Computed values

wurtzite aluminum nitride, antimony dopant on a nitrogen site (Sb_N), charge +2, spin 1, about Cs symmetry, nucleus: Al with 3 N at 1.85 to 1.86 Å and 1 Sb at 2.44 Å, 2.44 Å from the atom with the most spin by DD-PBE0 on HSE06 geometries (remark: the isotropic part lacks core polarization) => ²⁷Al isotropic hyperfine coupling constant -6.87 MHz, ²⁷Al dipolar hyperfine coupling b (A∥ = a_iso + 2b) 1.68 MHz
monoclinic hafnium oxide in P21/c, #14, barium dopant on a hafnium site complexed with a fluorine dopant on an oxygen site (Ba_Hf–F_O), charge 0, spin 1/2, on the O site with 3 Hf at a mean 2.08 Å, about C1 symmetry, nucleus: Ba with 1 F at 2.40 Å and 7 O at 2.40 to 3.25 Å, part of the defect, 4.43 Å from the atom with the most spin by HSE06 (remark: this charge is never the stable one; the isotropic part lacks core polarization) => principal ¹³⁷Ba hyperfine value (smallest in size) 56.6 MHz, principal ¹³⁷Ba hyperfine value (middle in size) 57.0 MHz, principal ¹³⁷Ba hyperfine value (largest in size) 139 MHz
amorphous SiO2 with 4.1 OH per nm², band of the antisymmetric C-H stretch of CH2 bonded to C and N (one mode per cell) at the reacting site after the step O-H* + (O)2Hf(NEtMe)2* → (O)3Hf(NEtMe)* + HNEtMe (earlier: Hf(NEtMe)4 binds at O-H and loses NEtMe as HNEtMe, then the grafted group loses NEtMe as HNEtMe to another O-H), 1.5 nm² cell by r²SCAN+rVV10 (remark: one small patch, and a learned potential made the glass; the product may have lower forms) => average length of the stretching bonds 1.097 angstrom, Cartesian IFC between the bonded atoms in the bond direction 28.6 eV/Å²
hydroxylated monoclinic ZrO2(001), with 7.5 bridging OH per nm², reaction O-Zr(NMe2)3* + H2O → O-Zr(NMe2)2(OH)* + HNMe2 (co-reactant's ligand exchange; following O-H* + Zr(NMe2)4 → O-Zr(NMe2)3* + HNMe2; the grafted Zr is bonded to two O and one OH of the surface), 1.07 nm² cell by transition-state theory on r²SCAN+rVV10 (remark: this method missed its lab check on barriers; a higher saddle may lie on the way; a lower path may exist; the barrier may be largely the molecule's release from another site) => log10 of the rate constant (s⁻¹) for reaction from the adsorbed state at 400 °C 7.9
CH2OH adsorbed on Ir(211) precovered with 1.6 (MeCp) per nm², 1.82 nm² cell by r²SCAN+rVV10//rev-vdW-DF2 (remark: the same calculation in rev-vdW-DF2 missed its lab check on clean surfaces; an adsorbed state may be short-lived; the clean surface's cell may differ in width) => shift in adsorption energy vs. the clean surface (positive if weaker) 0.22 eV
reaction cyclo[C(CH3)(NCH3)N(CH3)Si]* → SiC(CH3)(NCH3)2* on Ni/Si-terminated NiSi(010) (axes b < a < c) by harmonic transition-state theory on optB88-vdW//rev-vdW-DF2 (remark: the same calculation in rev-vdW-DF2 missed its lab check on barriers; the surface itself rearranges; a pose that displaces a surface atom is lower; the barrier may be far too high, as the path may not begin at the reactant's lowest pose) => log10 of the reverse rate constant in s⁻¹ at 300 °C 8.7
β-silicon nitride, carbon dopant on a nitrogen site complexed with a silicon-on-nitrogen antisite (C_N–Si_N), most favourable atomic arrangement for each defect charge by DD-r²SCAN (remark: the pair may not be bound; not checked against measurements) => relaxation volume (charge state -2, electron reservoir at the VBM) 15.8 Å³, Ω_rel for q = -2 with EF at the conduction-band minimum 11.3 Å³, strain derivative of the defect formation energy, dE_f/dε, for biaxial tension in the (001) plane, q = -2, EF at the VBM -336 meV/%, lowest slope of formation energy vs. tensile strain among defect orientations, uniaxial stress along [100], charge -2, Fermi level at the valence band maximum -273 meV/%, strain coefficient of the formation energy (tension positive) for uniaxial loading along [100] with free lateral relaxation, most positive over orientations, charge -2, Fermi level at EV 149 meV/%
wurtzite gallium nitride, rhodium dopant on a gallium site (Rh_Ga), charge -1, spin 3/2, about C3v symmetry, nucleus: Ga with 4 N at 1.90 to 1.96 Å, 3.2 Å from the atom with the most spin, mean of 3 alike by r²SCAN on HSE06 geometries => CQ(⁶⁹Ga) -10.8 MHz, ∫(ρ↑ − ρ↓) dV over the atom's Voronoi cell 0.007 electrons
bare bixbyite In2O3(111), Cl atom (in Cl3Zr; bonded to Zr, and to In of the surface; one of 2 alike) of reacted ZrCl4 (split into Cl3Zr (on In and O) and Cl (on In)), coverage 0.56 per nm² by HSE06 ΔSCF on r²SCAN+rVV10 geometries (remark: its lab check passed, but had no case like this; other products may be lower) => Cl 2p3/2 BE (vs. E_vac of the adsorbate-free surface, one-point calibration to experiment) 203.79 eV
HCl adsorbed on Ru(0001) precovered with 5.9 Cl per nm², 1.02 nm² cell by rev-vdW-DF2 => shortest Cl–Ru bond length between adsorbate and surface 2.52 angstrom, d(Cl–H) in the adsorbate 1.33 angstrom
atomic fluorine incorporated interstitially just below the (111)-oriented Mo surface, energetically most favourable site 2.15–4.3 Å into the slab, at 1.9 F atoms per square nanometre by rev-vdW-DF2 => greatest distance moved by a host atom 0.39 angstrom, strain energy in the host matrix 2.10 eV
slab of Pca2_1 Hf0.5Zr0.5O2(111) in contact on both sides with the (111) surface of short-circuited rhodium electrodes, 6 cation planes thick, ordered alloy, fcc Rh strained to fit the film, abrupt single-domain model, polarization counted from cubic fluorite, polarized from bottom to top, with one O vacancy just under cation plane 6 from the bottom (by its place in the cubic fluorite), on a site that is fourfold in the bulk, one per 45 Å², neutral cell, planes counted from the interface that the polarization points away from by r²SCAN+rVV10 (remark: not checked against measurements) => out-of-plane polar displacement of cations relative to anions in cation layer 1 0.13 angstrom, out-of-plane polar displacement of cations relative to anions in cation layer 2 0.17 angstrom, out-of-plane polar displacement of cations relative to anions in cation layer 3 0.16 angstrom, out-of-plane polar displacement of cations relative to anions in cation layer 4 0.15 angstrom, out-of-plane polar displacement of cations relative to anions in cation layer 5 0.14 angstrom, out-of-plane polar displacement of cations relative to anions in cation layer 6 0.46 angstrom